DFT results

- aqueous-phase [Zr(C₅H₈NO₂)(OH)₃(H₂O)], distorted octahedral, singlet, ligand bound by 1 amine N and 1 carboxyl O; ligand, in any protonation state: L-prolinate: ωB97M-V/SMD//B3LYP-D4 with no outer waters Zr partial atomic charge (IAO) 1.70 e, intrinsic atomic orbital charge on the L-prolinate ligand -0.47 e, ⟨q_IAO⟩ of the OH ligands -0.46 e, q_IAO(H2O ligand) 0.15 e, most positive IAO partial charge among the hydrogen atoms 0.435 e